Formula & Symmetry & Method & Result \\
\hline
Dy(SeO3)Cl & Pnma & r2SCAN & highest phonon frequency ω_max 909 cm^-1; ωLO,max at Γ 909 cm^-1; average phonon frequency ⟨ω⟩ 305 cm^-1; Debye temp. (from avg. phonon frequency) 585 K; max. phononic bandgap width 98 cm^-1; zero-point energy 56.7 meV per atom \\
monoclinic Ag2CdSiTeS3 & No. 8 & r2SCAN & Fröhlich α (electrons) 0.496; electron polaron binding energy 14 meV; effective mass of the electron polaron 0.21 m₀; Frohlich coupling strength for holes 1.07; binding energy of the hole polaron 30 meV; hole polaron effective mass 1.0 m₀ \\
monoclinic HgWO4 & No. 15 & r2SCAN & √⟨u²⟩ per Cartesian component for Hg at 298 K 0.101 Å; √⟨u²⟩ per Cartesian component for W at 298 K 0.079 Å; √⟨u²⟩ per Cartesian component for O at 298 K 0.107 Å \\
monoclinic Zn2Sn2SbP3 & No. 5 & r2SCAN+rVV10 & mean atomic volume 24.3 A^3/atom \\